{"compound": "Ti3Te4", "space_group": "R-3", "system": "+2% equibiaxial strain in (0001)", "method": "r2SCAN meta-GGA", "mean atomic volume [Å³/atom]": 29.2}
{"compound": "BaAuBiSe3", "space_group": "P21/m", "method": "DFT (PBEsol)", "hole effective mass (harmonic mean over directions) [m₀]": 1.182}
{"compound": "VSnSe3Te", "space_group": "Pm", "method": "r2SCAN+D3(BJ)", "mean atomic volume [Å³/atom]": 25.0}
{"compound": "VPt2Al4", "space_group": "R-3m", "method": "HSE06 hybrid DFT", "remark": "not the ground state", "formation enthalpy [eV/atom]": -1.05}
{"compound": "In3GaTeSe3", "space_group": "R3m", "system": "-1.6% uniaxial strain along [11-20]", "method": "PET-OMat-S+D3(BJ) (machine-learned potential)", "mean atomic volume [Å³/atom]": 29.2}
{"compound": "PdSn3", "space_group": "Pmmn", "system": "+0.5% equibiaxial strain in (001)", "method": "DFT (PBEsol)", "remark": "doubtful: the k-mesh, or the interpolation on it, may be too coarse", "DOS near EF (about ±0.2 eV) [states/eV per atom]": 0.447}
{"compound": "Ta2Re7", "space_group": "P-3m1", "method": "MACE-MPA-0 (machine-learned potential)", "lowest Γ-point phonon frequency excluding acoustic modes (imaginary reported as negative) [cm-1]": 72.04}
{"compound": "In7Ge5", "space_group": "Pmm2", "method": "PET-MAD-S 1.6 (machine-learned potential)", "lowest Γ-point phonon frequency excluding acoustic modes (imaginary reported as negative) [cm-1]": -51.89}
{"compound": "Na2Au2SeS5", "space_group": "C2", "method": "DFT-LDA", "remark": "doubtful: it includes the strain energy of another functional's geometry", "formation enthalpy [eV/atom]": -0.34}
{"compound": "C5BCl2MnO5", "space_group": "Fdd2", "system": "at 3 GPa", "method": "HSE06+D3", "calculated electronic band gap [eV]": 4.98}
{"compound": "Ta6W5Nb", "space_group": "Immm", "method": "HISS", "calculated electronic band gap [eV]": 0.00}
{"compound": "Ca4CdPb2", "space_group": "R-3m", "method": "r2SCAN meta-GGA", "bulk modulus K [GPa]": 33}
{"compound": "Fe5Si", "space_group": "P-62m", "system": "+1% equibiaxial strain in (0001)", "method": "DFT (PBEsol)", "remark": "doubtful", "strain-induced change in total energy [meV per atom]": 3.499}
{"compound": "Ta4MoSSe9", "space_group": "R3m", "system": "+2.4% (0001) biaxial strain, out-of-plane dimension fixed", "method": "BEEF-vdW", "DOS near EF (about ±0.4 eV) [states/eV per atom]": 0.560}
{"compound": "YInGaN3", "space_group": "Imm2", "method": "PET-OMat-S (machine-learned potential)", "formation enthalpy [eV/atom]": -0.46}
{"compound": "TaVNi6", "space_group": "Pmm2", "system": "+3.6% equibiaxial strain in (010)", "method": "PET-OMat-S (machine-learned potential)", "mean atomic volume [Å³/atom]": 12.3}
{"compound": "Be4FeSi", "space_group": "F-43m", "method": "r2SCAN meta-GGA", "lattice parameter a [Å]": 5.812, "ρ [g/cm³]": 4.059, "average nearest-neighbor distance [Å]": 2.166}
{"compound": "MoRuIrO6", "space_group": "P-3m1", "system": "at p = 4 GPa", "method": "r2SCAN meta-GGA", "DOS near EF (about ±0.4 eV) [states/eV per atom]": 0.263, "DOS spin polarization near EF [%]": -7.76, "maximum local spin moment [μ_B]": 1.774}
{"compound": "Ca2RuCoSn4", "space_group": "Amm2", "system": "+0.5% equibiaxial strain in (001)", "method": "HSE06 hybrid DFT", "DOS near EF (about ±0.2 eV) [states/eV per atom]": 0.409, "strain-induced change in total energy [meV per atom]": 0.559, "average of the two in-plane principal stresses (tension taken as positive) [GPa]": 0.862}
{"compound": "SrIn2O4", "space_group": "Ama2", "method": "DFT (PBEsol)", "formation enthalpy [eV/atom]": -1.83}
{"compound": "Pt5AgSi", "space_group": "P4/mmm", "method": "PET-OMat-S (machine-learned potential)", "GH [GPa]": 51.57, "isotropic Young's modulus in the Voigt–Reuss–Hill (VRH) scheme [GPa]": 142.2, "C11 [GPa]": 245.8, "C12 [GPa]": 201.0, "C13 [GPa]": 158.4, "C33 [GPa]": 244.2}
{"compound": "Sn3Hf3C4Ge2", "space_group": "P3m1", "system": "at 1 GPa", "method": "HSE06 hybrid DFT", "DOS near EF (about ±0.4 eV) [states/eV per atom]": 0.272}
{"compound": "MnH2", "space_group": "I4/mmm", "system": "at 5 GPa", "method": "r2SCAN meta-GGA", "remark": "not the ground state", "DOS near EF (about ±0.4 eV) [states/eV per atom]": 0.303, "maximum local spin moment [μ_B]": 3.142, "orbital moment of the most magnetic element [μ_B]": 0.006}
{"compound": "La2Pd4Pt2In", "space_group": "C2/m", "method": "vdW-DF3-opt2", "remark": "doubtful: it includes the strain energy of another functional's geometry", "formation enthalpy [eV/atom]": -0.77}